DFT results

the aqueous equilibrium [MoO(OH)3(H2O)] + H4SiO4 ⇌ [MoO(H3SiO4)(OH)2(H2O)2], ligand, in any protonation state: silicate by LC-ωPBE-D3(BJ)/SMD//B3LYP-D4 with no outer waters (remark: not checked against measurements, and ωB97M-V/SMD's mean absolute error on binding constants is 9.3 log units) => log10 of the equilibrium constant at 25 °C 0.0